DFT results

With r²SCAN, we obtain for CaSnO3 (space group P4/mbm) a heat of formation of -2.46 eV per atom.
With SG4, we obtain for NiAl2 (space group I4_1/amd, No. 141) a V/N of 13.9 Å³/atom.
Calculations on AgGaSe2O8 (space group C2/m) (+1.2% uniaxial strain along [001]) with GGA-PBEsol yield a V/N of 13.6 Å³/atom.
With WC, we obtain for L12 Co3Ti (biaxially strained by -3% in the (110) plane) an electronic density of states near the Fermi level (within about 0.2 eV) of 1.328 states/eV per atom, an avg. Fermi velocity v_F of 2.424 10⁵ m/s and a maximum spin magnetic moment on a single atom of 0.000 μB.
Calculations on CdHg2STe2 (space group I-4m2, No. 119) with Stillinger-Weber (force field) yield a Hill-averaged shear modulus G_H of 18.41 GPa, a VRH-averaged elastic modulus E of 49.11 GPa, an elastic stiffness coefficient c11 of 75.56 GPa, an elastic stiffness coefficient c12 of 32.07 GPa, an elastic stiffness coefficient c13 of 40.13 GPa and an elastic stiffness coefficient c33 of 66.92 GPa.
With LAK, we obtain for SnCdPb2S4 (space group P4mm, No. 99) a computed smallest direct gap of 0.450 eV.
With TM, we obtain for CuCo4Ta (space group F-43m, No. 216) an electronic density of states near the Fermi level (within about 0.2 eV) of 1.030 states/eV per atom, a near-E_F spin polarization of -41.41 % and a maximum spin magnetic moment on a single atom of 0.848 μB.
With PBEsol+D3(BJ), we obtain for Ag2AlBO4 (space group I-4) (remark: doubtful: it includes the strain energy of another functional's geometry) a heat of formation of -1.71 eV per atom.